First-principles data

Formula; Space group; Functional; Bulk modulus B [GPa]; experimental value
VMo2; P21/m; PET-OMAD-S (machine-learned potential); 232; -
TaSe2; R-3m; rVV10; 40; TaSe2 (phase not stated): bulk modulus = 44 GPa
Rb2ScAlF4Cl4; I4/mmm; DFT-LDA; 58; -
ZrPtSSe3; Pm; rVV10; 41; -
TaAu2Cu; P4mm; GGA-PBEsol; 187; -
WMoAl2; P4mm; GGA-PBEsol; 187; -
HfTiNi2SiGe; Cm; SevenNet-l3i5 (machine-learned potential); 151; -
Rh6NiPt; Cmmm; PET-OMat-S (machine-learned potential); 239; -
Sr3Al2O6; I4/mmm; MACE-MPA-0 (machine-learned potential); 120; -
In2SiS; P-4m2; PBE0+SOC; 56; -
Zr2SeTe3; Pm; rVV10; 29; -
Pt4PdAu; P4/mmm; PET-MAD-S 1.6 (machine-learned potential); 191; -